Formula & Symmetry & Case & Functional & Remark & Energy of substitution [eV] \\
\hline
Ga2O9Sr3Ta & P-3m1 & substitutional germanium on the gallium site, 1 in every 4 substituted & LDA & doubtful: it includes the strain energy of another functional's geometry & -1.3 \\
CuAl2-type iron digermanide & - & substitutional tin on the germanium site, 1 in every 16 substituted & PBEsol & - & 0.5 \\
Ca2Pt3Si4Ta & C222 & substitutional gold on the platinum site (4-fold site), 1 in every 9 substituted & vdW-DF2 & - & 1.2 \\
NbRh5Si & P4/mmm & substitutional gold on the rhodium site (11-fold site), 1 in every 20 substituted & MACE-MPA-0 (machine-learned potential) & - & 0.8 \\
germanium(IV) sulfide & P42/nmc & substitutional silicon on the germanium site, 1 in every 8 substituted & r²SCAN+rVV10 & doubtful: it includes the strain energy of another functional's geometry & -1.0 \\
Co2HfSi2 & I4/mmm & Bi substituting for Hf, 1 in 5 & r2SCAN & - & 4.9 \\
L12 Pd3V & - & substitutional beryllium on the palladium site, 1 in every 24 substituted & MACE-MPA-0 (machine-learned potential) & - & 0.4 \\
CuInSiTe4 & I-4 & substitutional selenium on the tellurium site, 1 in every 20 substituted & TM & doubtful: it includes the strain energy of another functional's geometry & -0.4 \\
S3TeZr2 & C2/m & substitutional antimony on the sulfur site (site 2 of 3), 1 in every 18 substituted & HSE06+D3(BJ) & doubtful: it includes the strain energy of another functional's geometry & 3.1 \\
4H-elemental silver & P63/mmc & bismuth on a lattice site (site 1 of 2), 1 in every 48 substituted & r²SCAN+SOC & doubtful: it includes the strain energy of another functional's geometry & 0.7 \\
4Hc-tantalum diselenide & P63mc & substitutional tin on the selenium site (site 1 of 4), 1 in every 24 substituted & r²SCAN+SOC & doubtful: it includes the strain energy of another functional's geometry & 2.6 \\
CdMgO4Zn2 & I-4 & substitutional gallium on the cadmium site, 1 in every 5 substituted & MACE-MPA-0+D3(BJ) (machine-learned potential) & - & -1.6 \\
C4TaWZr2 & P2/m & substitutional niobium on the tantalum site, 1 in every 4 substituted & MACE-MPA-0 (machine-learned potential) & - & 0.4 \\
LiNbO3-type ZnGeO3 & R3c & Ga substituting for Zn, 1 in 8 & PET-OMAD-S (machine-learned potential) & - & -0.3 \\
La4Ni3O8 & I4/mmm & P substituting for Ni (site 2 of 2), 1 in 6 & PBEsol & doubtful & 0.2 \\
FeZrBr6 & C2/m & In substituting for Fe, 1 in 4 & PET-OMat-S (machine-learned potential) & doubtful: it includes the strain energy of another functional's geometry & -0.8 \\